the oxidative reaction of CH3C(O)OOH with the Si–H bond of Si(SiH3)(OH)2–H (a molecular model of silicon) in aqueous medium (3 additional explicit water molecules, 1 M etchant, stepwise oxidation) was studied in LC-ωPBE-D3(BJ)/SMD//B3LYP-D4 (remark: this method missed its lab check; the change with temperature is unreliable), where its decadic logarithm of the Eyring–Polanyi rate per bond in s⁻¹ at 80 °C with etchant at 1 mol dm⁻³ equals -6.1.
the reaction Rh(CH2CHCH2)(CO)2* → Rh(CH2CCH2)(CO)2* + H* on Si-terminated MnP-type RhSi(011) (axes b < a < c) precovered with 3.8 CH2CHCH2 per nm² (supercell area of 1.58 nm²) was studied in r2SCAN+rVV10//rev-vdW-DF2 (remark: the same calculation in rev-vdW-DF2 missed its lab check on clean surfaces' barriers; the layer has a lower arrangement that the search missed; the surface itself rearranges; the barrier may be too low, as DFT didn't follow the whole path; any barrier to entering the layer is left out), where its transition-state energy referenced to the vapour-phase reactant equals -0.50 eV.
Within r2SCAN on r2SCAN+rVV10 geometries, a Sb atom (in C2H5OSb; bonded to O, and to O of the surface) of the adsorbed product of the step O-Sb(OEt)2* + H → O-Sb(OEt)* + EtOH (earlier: Sb(OEt)3 binds at O-H and loses OEt as EtOH) on α-cristobalite SiO2(101) with 4.9 single silanols per nm² (coverage 0.61 per nm²) (remark: the product may have lower forms; less sure, as electrons probably drifted into a level that the hole pulls down) is found to have a Bader charge on core-ionised Sb, counting the hole's positive charge of 1.76 e, a μ_spin(Sb) with the core hole of 0.42 μB and an extra electrons in the adsorbate's Bader volumes with the core hole relative to the ground state (overestimate of charge transfer) of 0.25.
Within harmonic transition-state theory on rev-vdW-DF2, Cl–H bond scission in adsorbed HCl on Ru(0001) with a Cl precoverage of 6.9 × 10^14 cm⁻² (supercell area of 1.02 nm²) (remark: this method missed its lab check on clean surfaces' barriers; the saddle is mainly another motion than the bond's breaking) is found to have a log₁₀(k_−1/s⁻¹), reverse step, per site with θ = 1 for each reacting adsorbate, T = 300 °C of 5.7.
Within HSEsol, the (La_Hf–Y_Hf) defect complex in hafnon (HfO4Si) (most stable configuration of each charge state) (remark: not checked against measurements) is found to have a defect relaxation volume for q = 0 of 25.8 Å³.
Within LAK on r2SCAN geometries, an O atom (bonded to 3 Ga; 3.47 Å from the defect) at interstitial H (charge -1; as H on metal; nearest metals Ga at 1.7 Å, Zn at 1.9 Å, Zn at 2.6 Å, Ga at 3.1 Å and Ga at 3.3 Å) in amorphous In-Ga-Zn oxide (In:Ga:Zn = 1:4:1) (remark: such values missed their lab check; a learned potential made the glass; usually not the lowest form at this charge) is found to have a ¹⁷O quadrupolar coupling constant C_Q of 5.45 MHz.
gaseous BH(OiPr) (name: hydrido(isopropoxo)boron) was studied in binary-encounter-Bethe (BEB) theory on Hartree-Fock orbitals with an ωB97M-V threshold (remark: this method missed its lab check), where its maximum total electron ionization cross section σ_max equals 11.3 Å².
Within r2SCAN, an O atom (bonded to 2 In and 2 Zn; 2.52 Å from the defect) at interstitial H (charge -1; as a hydroxyl; nearest metals Zn at 2.1 Å, Zn at 2.3 Å, Zn at 2.4 Å, In at 2.5 Å and In at 2.7 Å) in amorphous phase of In-Ga-Zn-O with 2:1:3 cation stoichiometry (remark: such values missed their lab check; a learned potential made the glass; the structure isn't a minimum in HSE06; metals trap two of the electrons, and in HSE06 such forms are almost never as stable as charge +1; includes a lasting rearrangement of the glass) is found to have a ¹⁷O quadrupolar coupling constant C_Q of 3.17 MHz and a η (EFG) of 0.03.
Within HISS, the (Ca_Ga–Va_O) defect complex in monoclinic Ga2O3 (mean bond lengths 1.84 Å to the 4 O neighbours of the Ga site and 1.91 Å to the 3 Ga neighbours of the O site, net magnetization 2 μB at charge +3 and 1 μB at charge +2) (remark: from an extrapolated curve; such barriers missed their lab check, and real ones can be far lower) is found to have an Eb,n (classical, CC diagram, q = +3 before capture) of 1.36 eV.
Within r2SCAN-D4/SMD//B3LYP-D4, the aqueous oxidation of the Ge-Ge bond of Ge(OGeH3)2(GeH3)-GeH3 (a cluster model of germanium under its native oxide) by H2O2 (3 additional explicit water molecules, 1 M etchant, stepwise oxidation) (remark: this method missed its lab check; in ωB97M-V/SMD it lies below a neighboring minimum, so is no barrier from that side) is found to have a ΔG‡(TS1) relative to separated reactants (Ge–O formation + 2 H transfers, 25 °C) of 62.4 kJ/mol.
An ordered monolayer of the amine C10H6F17N (R-NH2 → RNH2*, R = 1H,1H,2H,2H-perfluorodecyl) on pristine Co(0001) (molecules packed at 3.17 per nm², 1 to a cell) was studied in optB88-vdW on rev-vdW-DF2 geometries (remark: not checked against measurements), where its SAM formation energy per molecule vs the unfunctionalized surface and gas-phase precursor (negative if exothermic) equals -2.13 eV.
The reaction P-O + CH3OH → P-OCH3 + H-O of one molecule with one P-O bond in P2O5-SiO2 glass with an atomic ratio Si:P of 8:1 (model composition Si32P4O74) (for one representative 1.58 Å P–O bond, attacked P coordinated by 4 O, leaving O by 2 P, P–O–P angle 132°) was studied in r2SCAN+rVV10 (remark: the glass is a bond-switching model; other bonds change too; the highest of 2 saddles; the H passes by way of another atom; rough, as the saddle's unstable mode wasn't resolved), where its ΔE_ZPE at the TS (vs. free gas + empty glass) equals 0.08 eV.